Simulation summary

We ran DFT-r2SCAN on Ba2TcH7 [Cm] (+4.5% shear strain between [001] and [010]) and found that its E(ε) − E(0) is 0.819 meV atom⁻¹ and its tangential stress is 0.408 GPa.